Computed values

Within HSE06 on r²SCAN geometries, an In atom (bonded to 4 O and 1 H; to 5 O without the defect; 2.03 Å from the defect) at an O vacancy holding one H (charge +1; as H on metal; the missing O was bonded to 3 In and 1 Zn; nearest metals In at 2.1 Å, Zn at 2.4 Å, In at 2.6 Å, In at 2.7 Å and In at 3.0 Å) in amorphous In-Zn mixed oxide with a molar In-to-Zn ratio of 2:1 (remark: such values missed their lab check, which had only other elements; a learned potential made the glass; includes a lasting rearrangement of the glass) is found to have a C_Q(¹¹⁵In) of -174 MHz.
Within PBEsol (partly with r²SCAN force constants) + T-matrix, the Te vacancy in zinc-blende ZnTe (defect charge of +2) (remark: not checked against measurements; the defect's scattering is probably a little low; a charged defect's resonance can depend on the cell's size; a lower structure may have been missed; this charge state may not be the stable one) is found to have a lowest frequency of resonant phonon scattering, identified from phase shifts, sharp or broad of 2.4 THz.
Within r²SCAN+rVV10, a bilayer of GaSe-type Ga2SeTe (Te-Ga-Ga-Se from the bottom) on SnSe2 in AbC BccB stacking (sites labeled bottom to top, uppercase for anions and lowercase for cations, strained to the same lattice parameter) (remark: not checked against measurements; rough, as the gap is nearly or fully closed) is found to have a valence band edge E_v at the zone centre relative to the vacuum above the top surface of -5.501 eV, a contribution of layer 1 from the bottom to the valence band maximum of 0.00 %, a contribution of layer 2 from the bottom to the valence band maximum of 100 %, a vacuum-aligned CBM at M (top-side vacuum reference) of -5.474 eV, a contribution of layer 1 from the bottom to the conduction band minimum of 96 % and a contribution of layer 2 from the bottom to the conduction band minimum of 4 %.
Sb on N's site in wurtzite AlN (space group P63mc) (charge +2, spin 1, about Cs symmetry, nucleus: Al with 3 N at 1.85 to 1.86 Å and 1 Sb at 2.44 Å, 2.44 Å from the atom with the most spin) was studied in DD-PBE0 on HSE06 geometries (remark: the isotropic part lacks core polarization), where its a_iso(²⁷Al) equals -6.87 MHz and its ²⁷Al anisotropic hyperfine constant b (A∥ = a + 2b) equals 1.68 MHz.